Computed values

SCAN+rVV10 predicts that rhombohedral PbCd3SeTe3 (R3m, No. 160) (remark: doubtful: it includes the strain energy of another functional's geometry) has a formation energy from the elements of -0.40 eV per atom.
r²SCAN gives orthorhombic ordered Hf0.5Ti0.5Ni2Si2 (Cmmm, No. 65) a formation energy from the elements of -0.71 eV per atom.